Relaxed structures from a DFT study of the aqueous cleavage of the W-O bond of WO2(OH)-OWO2OH (a cluster model of WO3) by F⁻; 3 further explicit waters

They can include metastable forms and fragments. Learned potentials proposed many of the starting structures.

An intermediate (1 F, 8 H, 10 O and 2 W atoms, charge -1, singlet), relaxed in B3LYP-D4 in a continuum of water:
21
pbc="F F F"
O -0.91 1.048 -2.748
W -0.839 1.89 -1.192
O 0.811 2.484 -0.935
O -1.936 3.262 -1.242
O -1.329 0.723 0.206
W -1.325 -0.937 1.179
O -2.547 -0.544 2.349
O -2.143 -1.96 0.043
O 0.204 0.269 2.42
F -0.488 -2.326 2.237
O 2.164 0.79 0.686
O 0.589 -1.325 0.013
O 0.212 -1.45 -2.617
H 3.11 0.953 0.815
H 1.016 0.546 1.914
H 1.82 1.49 0.076
H -0.219 -0.572 -2.763
H 0.449 -1.397 -0.977
H 1.307 -0.662 0.15
H 0.521 -0.178 3.22
H -0.468 -2.105 -2.834

An intermediate (1 F, 8 H, 10 O and 2 W atoms, charge -1, singlet), relaxed in B3LYP-D4 in a continuum of water:
21
pbc="F F F"
O -0.935 2.931 -1.49
W -0.099 1.537 -0.87
O -1.428 1.071 0.522
O 1.167 2.185 0.148
O 0.516 -0.488 -0.407
W 1.38 -1.573 1.268
O 2.894 -1.957 0.495
O 1.462 -2.399 2.803
O 1.747 0.187 1.92
F 0.342 -2.944 0.335
O 0.856 1.168 -2.528
O -1.652 0.161 -2.061
O -0.832 -1.077 1.937
H -2.57 0.225 -1.75
H 1.67 0.969 1.325
H 1.436 0.39 -2.514
H -1.157 -0.259 1.464
H -2.268 1.552 0.51
H -1.681 0.329 -3.017
H 0.052 -1.123 -0.974
H -0.9 -0.887 2.885

The products' complex (1 F, 8 H, 10 O and 2 W atoms, charge -1, singlet), relaxed in B3LYP-D4 in a continuum of water:
21
pbc="F F F"
O -2.817 -0.508 -1.646
W -1.369 -0.776 -2.636
O -1.841 -0.935 -4.321
O -0.479 -2.358 -2.091
O -0.292 0.616 -2.432
W 1.324 -0.771 1.245
O 1.769 -1.81 2.562
O 1.249 -1.851 -0.129
O -0.489 -0.516 1.649
F 3.095 -0.049 0.899
O -2.325 0.987 0.565
O 0.931 1.049 -0.116
O 1.505 1.059 2.684
H 0.178 -2.251 -1.346
H -1.154 0.101 1.204
H -1.963 1.83 0.251
H -2.56 0.486 -0.259
H 0.45 0.878 -0.978
H 1.737 1.535 -0.348
H 0.75 1.671 2.657
H 2.299 1.612 2.583

The reactants' complex (1 F, 8 H, 10 O and 2 W atoms, charge -1, singlet), relaxed in B3LYP-D4 in a continuum of water:
21
pbc="F F F"
O -1.727 1.932 0.112
W -1.535 1.389 -1.557
O -2.586 2.34 -2.588
O 0.141 1.652 -2.045
O -1.985 -0.474 -1.699
W -1.371 -2.168 -1.148
O -2.486 -3.39 -1.679
O 0.175 -2.476 -1.873
O -1.223 -2.277 0.689
F 2.754 -0.952 0.015
O 0.251 1.393 1.895
O 2.058 1.328 -0.15
O 0.764 -1.305 1.897
H 1.52 -1.32 1.271
H -0.387 -1.895 1.195
H -0.53 1.63 1.333
H 0.232 1.987 2.661
H 1.413 1.443 -0.896
H 1.505 1.458 0.662
H 0.555 -0.344 1.998
H 2.461 0.048 -0.093

The reactants' complex (1 F, 8 H, 10 O and 2 W atoms, charge -1, singlet), relaxed in B3LYP-D4 in a continuum of water:
21
pbc="F F F"
O 1.126 -2.861 -0.676
W 1.494 -1.44 0.587
O 1.237 -2.268 2.092
O 3.217 -1.433 0.379
O 1.244 0.389 1.262
W 0.006 1.599 1.968
O -0.36 2.896 0.774
O 0.632 2.324 3.438
O -1.467 0.708 2.33
F -1.877 2.755 -1.054
O -0.828 -1.316 0.366
O -1.275 0.241 -1.8
O 1.348 -0.161 -1.373
H -1.236 -0.833 1.116
H -1.578 1.158 -1.605
H -1.121 -0.816 -0.439
H 0.21 -3.173 -0.728
H -1.711 -0.029 -2.622
H 1.738 -0.628 -2.13
H 0.418 0.056 -1.645
H -1.218 2.832 -0.243
